Al3NiW (space group I4mm); PET-OMat-S (machine-learned potential); average volume per atom: 14.2 Å³ per atom
As4Ga2In3P (space group R3m); GFN1-xTB (tight binding); average volume per atom: 25.4 Å³ per atom
HfNiSi4 (space group P2/c); MACE-MPA-0 (machine-learned potential); average volume per atom: 15.1 Å³ per atom
InAl3P2As2 (space group Pmm2); GGA-PBE; average volume per atom: 23.5 Å³ per atom
Mg2GeZnO4 (space group R3m); HSE03; calculated E_gap: 2.44 eV
GaLiMo2O8 (space group P-1); r²SCAN+SOC; calculated E_gap: 3.95 eV
Sc2GaAlN4 (space group P3m1), +1.6% biaxial strain in the (0001) plane; CHGNet 0.3.0 (machine-learned potential); average volume per atom: 13.0 Å³ per atom
CuLi3 (space group Pm-3m); WC; average volume per atom: 14.6 Å³ per atom